DFT results

formula  space group  case  method  remark  surface energy γ [J/m2]  measured
BaCaZn  I4mm  (100) surface, 13.5 Å film  LDA  -  0.93  -
(11-20)-oriented FeCo2Ni surface  R3m  3.7 Å thick film  HSE06  doubtful: it includes the strain energy of another functional's geometry  1.89  -
(1 1 0)-oriented TaMnFeSn surface  F-43m  10.7 Å thick film  r²SCAN+rVV10  -  1.69  -
(0 1 0)-oriented AuCu4 surface  Immm  3.5 Å thick film  BEEF-vdW  doubtful: it includes the strain energy of another functional's geometry  1.27  Cu0.8Au0.2 (alloy): mean surface energy = 1.16 J/m² (1123 K)
(10-10)-oriented PdNi5 surface  P-3m1  4.4 Å thick film  vdW-DF2  doubtful: it includes the strain energy of another functional's geometry  1.57  -
(10-11)-oriented Li2CaAg2As2 surface  R-3m  11.2 Å thick film  r²SCAN+SOC  doubtful: it includes the strain energy of another functional's geometry  0.89  -
(1 0 0)-oriented HfZrSn surface  P4/nmm  10.2 Å thick film  PBEsol  -  1.93  -
(10-11)-oriented UHg2 surface  P6/mmm  9.8 Å thick film  MACE-MPA-0 (machine-learned potential)  -  0.55  -